First-principles data

When face-centered cubic Au is calculated with HSE06 hybrid DFT, the density of states N(E) averaged over approximately EF ± 0.2 eV is 0.236 states/eV per atom and the average vF is 16.27 10⁵ m/s.

When MnZr3O (#221) (-3% strain along [110], no Poisson relaxation) is calculated with CHGNet 0.3.0 (machine-learned potential), the lowest zone-center optical phonon frequency (negative if imaginary) is 71.97 cm^-1.

We ran SOGGA on CdAl2 (Fm-3m) and found that its density of states N(E) averaged over approximately EF ± 0.2 eV is 0.323 states/eV per atom, its average vF is 10.66 10⁵ m/s, its GH is 6.76 GPa, its isotropic Young's modulus in the Voigt–Reuss–Hill (VRH) scheme is 19.59 GPa, its C11 is 66.93 GPa and its C12 is 63.29 GPa.

We ran PET-OMat-S (machine-learned potential) on Pb2Si3C3 (#6) (remark: without LO-TO splitting) and found that its ω_max(Γ) is 888 cm^-1.